First-principles data

epsilon-Ti2N in P42/mnm, No. 136 was studied in r2SCAN + Boltzmann transport (remark: this method missed its lab check), where its phonon-limited resistivity at 295 K (along a) equals 37.2 μΩ cm, its phonon-limited resistivity at 295 K (along c) equals 13.0 μΩ cm and its phonon-limited resistivity at 295 K (averaged over directions) equals 23.0 μΩ cm.
L12 Al3Li was studied in r2SCAN + Boltzmann transport (remark: this method missed its lab check), where its phonon-limited resistivity at 295 K equals 4.58 μΩ cm, its phonon-limited resistivity at 373 K equals 6.07 μΩ cm and its phonon-limited resistivity at 673 K equals 11.6 μΩ cm.
Within PBEsol + Boltzmann transport, alpha-Pt2Si (remark: the same calculation in r2SCAN missed its lab check) is found to have a phonon-limited resistivity at 295 K (along a) of 4.64 μΩ cm, a phonon-limited resistivity at 295 K (along c) of 3.34 μΩ cm and a phonon-limited resistivity at 295 K (averaged over directions) of 4.11 μΩ cm.
AuCu3-type ScIn3 in Pm-3m was studied in RPBE + Boltzmann transport with electron-phonon scattering (remark: the same calculation in r2SCAN missed its lab check), where its phonon-limited resistivity at 295 K equals 17.5 μΩ cm and its electron mean free path at 295 K, as ρλ over the phonon-limited resistivity equals 6.39 nm.
ordered Mg0.5Cd0.5 in Pmma, No. 51 (axes b < a < c) was studied in PBEsol + Boltzmann transport with electron-phonon scattering (remark: the same calculation in r2SCAN missed its lab check), where its phonon-limited resistivity at 295 K (along a) equals 6.13 μΩ cm, its phonon-limited resistivity at 295 K (along b) equals 5.12 μΩ cm, its phonon-limited resistivity at 295 K (along c) equals 7.56 μΩ cm, its phonon-limited resistivity at 295 K (from the conductivity's mean over directions) equals 6.11 μΩ cm and its electron mean free path at 295 K, as ρλ over the phonon-limited resistivity equals 19.4 nm.
LiRuGa2 in Fm-3m, No. 225 was studied in PBEsol + Boltzmann transport (remark: the same calculation in r2SCAN missed its lab check), where its phonon-limited resistivity at 295 K equals 18.6 μΩ cm, its phonon-limited resistivity at 373 K equals 23.7 μΩ cm and its phonon-limited resistivity at 673 K equals 43.5 μΩ cm.
Within RPBE + Boltzmann transport with electron-phonon scattering, Au2TiAl in Fm-3m, No. 225 (remark: the same calculation in r2SCAN missed its lab check; the lattice has imaginary phonons at 295 K in one or more functionals) is found to have a phonon-limited resistivity at 295 K of 51.4 μΩ cm and an electron mean free path at 295 K, as ρλ over the phonon-limited resistivity of 2.57 nm.
Within r2SCAN + Boltzmann transport with electron-phonon scattering, Li2PtGa in F-43m, No. 216 (remark: this method missed its lab check) is found to have a phonon-limited resistivity at 295 K of 8.53 μΩ cm and an electron mean free path at 295 K, as ρλ over the phonon-limited resistivity of 10.1 nm.
B2 LuAu in Pm-3m was studied in r2SCAN + Boltzmann transport with electron-phonon scattering (remark: this method missed its lab check), where its phonon-limited resistivity at 295 K equals 17.7 μΩ cm and its electron mean free path at 295 K, as ρλ over the phonon-limited resistivity equals 6.22 nm.
Within r2SCAN+SOC + Boltzmann transport, LiPtGa2 in Fm-3m (remark: the same calculation in r2SCAN missed its lab check) is found to have a phonon-limited resistivity at 295 K of 12.3 μΩ cm, a phonon-limited resistivity at 373 K of 15.7 μΩ cm and a phonon-limited resistivity at 673 K of 28.8 μΩ cm.
Within PBEsol + Boltzmann transport with electron-phonon scattering, Au3Cd in Pm-3m, No. 221 (remark: the same calculation in r2SCAN missed its lab check) is found to have a phonon-limited resistivity at 295 K of 5.62 μΩ cm and an electron mean free path at 295 K, as ρλ over the phonon-limited resistivity of 15.8 nm.
Within r2SCAN + Boltzmann transport with electron-phonon scattering, body-centered cubic W is found to have a phonon-limited resistivity at 295 K of 4.93 μΩ cm and an electron mean free path at 295 K, as ρλ over the phonon-limited resistivity of 18.0 nm.